Simulation summary

| formula | space group | system | method | remark | result |
|---|---|---|---|---|---|
| Pb2Sn2MgSe5 | R3m | - | r2SCAN meta-GGA | - | volume per atom 26.9 Å3/atom |
| Ga5AlP2Sb4 | C2 | -0.8% biaxial strain parallel to (001) | r2SCAN meta-GGA | - | hole effective mass (harmonic mean over directions) 0.160 m₀; strain energy 1.194 meV atom⁻¹; average in-plane normal stress (+ tensile, − compressive) -0.885 GPa |
| SrMoW5S8 | P1 | P = 15 GPa | r2SCAN meta-GGA | - | calculated E_gap 0.00 eV |
| NaCaIrH6 | P4_2/mmc | - | DFT (PBEsol) | - | K0 46 GPa |
| Ti3MoAl2 | P-3m1 | -0.75% [0001] uniaxial strain | DFT-LDA | - | calculated E_gap 0.00 eV |
| TiTa3Nb2Ru6 | P4mm | - | SevenNet-l3i5 (machine-learned potential) | without LO-TO splitting | top zone-centre optical mode 201 1/cm |
| La4Al3 | R-3 | - | HSE06 hybrid DFT | - | density of states within about 0.4 eV of the Fermi energy 0.773 states/eV per atom |
| As4GeS8 | F-43m | P = 4.5 GPa | DFT-LDA | - | strong optical absorption onset E_onset at 10 μm⁻¹ 1.540 eV; power reflection coefficient at 589 nm 39.36 %; refractive index at 589 nm 4.287; imaginary part of the refractive index at 589 nm 0.574; refractive index at 193 nm 1.353; imaginary part of the refractive index at 193 nm 2.373 |
| elpasolite Cs2KCrF6 | - | - | LDA (VWN) | - | max. atomic spin moment ms 2.532 μB |
| Ge4SO7 | R3 | - | MACE-MPA-0 (machine-learned potential) | - | E_form -1.25 eV per atom |
| MgNiGa | I4mm | - | DFT (PBEsol) | - | volume per atom 14.3 Å3/atom |
| TiRuSi | Pnma | +2% [010] uniaxial strain | mBEEF | doubtful: the average over energy may be far from the value at the Fermi level itself, and can even change the other way | density of states within about 0.4 eV of the Fermi energy 0.421 states/eV per atom |